Computed values

Task: estimate the r2SCAN+rVV10 result for a neutral Te vacancy in rhombohedral In3Te4 (indium telluride) (R-3m) (Te-rich growth conditions, 6c site at fractional coordinates (0, 0, 0.13)).
Answer: formation energy 1.61 eV

Q: What does DFT-r2SCAN give for a neutral P vacancy in Rb2CdP2O7 (P21/c) (site 4e at 0.25 0.75 0.59, P-rich)?
A: The formation energy is 10.64 eV.

Q: What does r2SCAN+rVV10 give for a neutral H vacancy in monoclinic C4H8N2O3 (P21/c) (in the hydrogen-rich limit, 4e position at fractional coordinates 0.21, 0.75, 0.53)?
A: The formation energy is 1.49 eV.

Q: What does DFT-r2SCAN give for a neutral S vacancy in orthorhombic Bi2O2S (Pnnm) (sulfur-rich environment)?
A: The formation energy is 2.09 eV.